an adatom of Ru on free-standing monolayer 2H-MoS2 / DFT-HSE06 (remark: a hybrid suits the metal reservoir poorly; not checked against measurements) / charge-neutral formation energy, hcp Ru reference 3.35 eV
C on Se's site in free-standing monolayer 2H-WSe2 / rev-vdW-DF2 (remark: not checked against measurements) / formation energy when neutral (from graphite and solid Se) 2.91 eV